{"formula": "(100)-oriented NiAuSn2 surface", "sg": "Pmmn, No. 59", "case": "film thickness 7.7 Å", "xc": "r²SCAN+rVV10", "γ_surf [J/m2]": 0.95}
{"formula": "PbMn2Cl6", "sg": "P-31m", "case": "(10-11) surface, 12.4 Å film", "xc": "r²SCAN", "E_vac − E_VBM [eV]": 6.44}
{"formula": "ScNi4Cd", "sg": "F-43m, No. 216", "case": "point defect Fe_Ni, 1-in-16 replacement", "xc": "SOGGA", "density of electronic states g(E) within roughly 0.4 eV on either side of the Fermi level [states/eV per atom]": 0.798, "spin polarization near EF [%]": -12.35, "net spin magnetization integrated over the cell [μ_B]": 3.366, "largest local spin magnetic moment μ_spin [μ_B]": 2.355}
{"formula": "RbK2LaBr6", "sg": "R3, No. 146", "case": "point defect Ba_La, 1-in-4 replacement", "xc": "r²SCAN+D3(BJ)-ATM", "net spin magnetization integrated over the cell [μ_B]": 0.997, "largest local spin magnetic moment μ_spin [μ_B]": 0.188}
{"formula": "Fe3Al2Si3", "sg": "P-1, No. 2", "case": "point defect Sn_Si (6-fold site), 1-in-12 replacement", "xc": "SevenNet-l3i5 (machine-learned potential)", "energy of substitution [eV]": 1.35}
{"formula": "(100)-oriented CaCo2Sn2 surface", "sg": "I4/mmm, No. 139", "case": "film thickness 8.3 Å", "xc": "r²SCAN", "γ_surf [J/m2]": 0.71}
{"formula": "Ba3Ir4Ge16", "sg": "Fmmm, No. 69", "case": "neutral point defect V_Ge (site 1 of 4), 46-site supercell", "xc": "r²SCAN", "average outward displacement of the defect's nearest neighbors [Å]": 0.078, "maximum atomic displacement in the host lattice [Å]": 0.119}
{"formula": "TiSnPtS6", "sg": "R3, No. 146", "case": "2D sheet, 1 monolayer", "xc": "r²SCAN+D3(BJ)", "remark": "doubtful", "CBM depth below vacuum [eV]": 5.67}
{"formula": "ordered Hg0.125Zn0.875S", "sg": "Cm, No. 8", "case": "neutral point defect V_S (site 3 of 8), 32-site supercell", "xc": "r²SCAN", "average outward displacement of the defect's nearest neighbors [Å]": -0.137, "maximum atomic displacement in the host lattice [Å]": 0.649}
{"formula": "LaZnRhGe2", "sg": "I-4m2", "case": "neutral Ge vacancy, 25-atom cell, from the pure elements", "xc": "SG4", "remark": "doubtful: it includes the strain energy of another functional's geometry", "energy of formation [eV]": 1.93}
{"formula": "Li2CdSiSeS2Te", "sg": "P1", "xc": "r²SCAN", "remark": "doubtful: it includes the strain energy of another functional's geometry", "energy of mixing ΔE_mix (reference states: Li2CdSiSe3Te and Li2CdSiS3Te, both in space group Cm) [meV per atom]": -2.079}
{"formula": "Sc4PtIn3", "sg": "P4/mmm, No. 123", "case": "neutral point defect V_Sc (12-fold site), 32-site supercell", "xc": "r²SCAN+SOC", "density of electronic states g(E) within roughly 0.4 eV on either side of the Fermi level [states/eV per atom]": 0.717}
{"formula": "CrB-type niobium monoboride", "case": "point defect P_B, 1-in-14 replacement", "xc": "PET-OMat-S (machine-learned potential)", "energy of substitution [eV]": 0.74}
{"formula": "V3Ni", "sg": "Pm-3n, No. 223", "case": "point defect Cd_Ni, 1-in-8 replacement", "xc": "r²SCAN+rVV10", "energy of substitution [eV]": 2.25}
{"formula": "(110)-oriented Hf4FeSi surface", "sg": "P4/mcc, No. 124", "case": "film thickness 9.0 Å", "xc": "r²SCAN", "mean nearest-neighbour distance [Å]": 2.605, "z_max − z_min of the slab's atomic positions [Å]": 8.393, "smallest interatomic separation [Å]": 2.373}
{"formula": "Zn2SnSiN4", "sg": "Pmn21", "xc": "MACE-MPA-0 (machine-learned potential)", "formation energy per atom [eV per atom]": -0.42}